DFT results

r²SCAN predicts that Y4PTeSe2 (P2/m) has a mean interatomic distance between yttrium and its 6 nearest neighbouring atoms of 2.933 Å.